DFT results

Task: estimate the HSE06 result for hydrogen interstitial close to the amorphous Al2O3/amorphous In3GaZn2O8 interface (2.5 Å into the amorphous In3GaZn2O8 from interface 1, bonded to 1 O at charge +1, bonded to 1 O at charge -1) (remark: one site in one model; one charge is only metastable; the glass itself may hold the carrier; the H stays a proton, with its electrons on the stack's own atoms; this method missed its lab check).
Answer: (+1/-1) charge transition level above the VBM of amorphous In3GaZn2O8 2.95 eV, (+1/-1) charge transition level below the CBM of amorphous In3GaZn2O8 -0.69 eV, (+1/-1) charge transition level above the VBM of amorphous Al2O3 2.79 eV and (+1/-1) charge transition level below the CBM of amorphous Al2O3 2.64 eV

Task: estimate the TASK result for In vacancy with 2 added H atoms near the amorphous HfO2/amorphous In3GaZn2O8 interface (3.2 Å into the amorphous In3GaZn2O8 from interface 1) (remark: one site in one model; one charge is only metastable; the glass itself may hold the carrier; the same calculation in HSE06 missed its lab check).
Answer: (0/-1) charge transition level above the VBM of amorphous In3GaZn2O8 -0.29 eV